With r2SCAN meta-GGA, we obtain for Li3Tm3ZrSe8 (space group R-3m) a shortest Zr–Se bond length of 2.72 Å, a shortest Tm–Se bond length of 2.80 Å and a shortest Li–Se bond length of 2.81 Å. Calculations on Sr2Pt6GaB (space group R-3m, No. 166) with r2SCAN meta-GGA yield a shortest Pt–B bond length of 2.11 Å, a shortest Pt–Ga bond length of 2.57 Å and a shortest Sr–Pt bond length of 3.12 Å.